Simulation summary

We ran SevenNet-l3i5 (machine-learned potential) on Ba2TcS4 (I4/mmm) (remark: without LO-TO splitting) and found that its highest zone-center phonon is 326 cm-1.
We ran r2SCAN on MnOsSi2 (P21) and found that its volume is 13 Å³/atom.